| formula | space group | theory | bulk modulus K [GPa] |
|---|---|---|---|
| TaFe4Al2 | R-3m | r²SCAN | 155 |
| Sc2RuPd | Pmma | r²SCAN | 137 |
| monoclinic Na2ZnTiO4 | Pc | r²SCAN | 74 |
| tetragonal LaInSe | P4/nmm | r2SCAN+rVV10 | 58 |
| Pr2Te3O12 | P-3m1 | r²SCAN | 113 |
| CsAu5 | P6/mmm | r²SCAN | 72 |
| Mg4As2Te | Fd-3m | r²SCAN | 47 |
| Ba4Pt4CdZn2In | P222 | GGA-PBEsol | 48 |
| orthorhombic HgBeF4 | Pmn21 | r²SCAN | 64 |
| monoclinic Zn2Al2Te5 | C2 | r2SCAN+rVV10 | 37 |
| triclinic Na2Ni7O14 | P-1 | r2SCAN+U | 70 |
| triclinic La10Mg4Sn5O30 | P-1 | r²SCAN | 116 |